DFT results

Formula  Space group  Method  Result
SrAgZnSn2  I-4m2  DFT (r2SCAN)  L* 77; a* value -2; yellowness (b*) -5; CIELAB chroma C* 6
HfV3B4  Pmm2  DFT (r2SCAN)  formation energy from the elements -0.82 eV/atom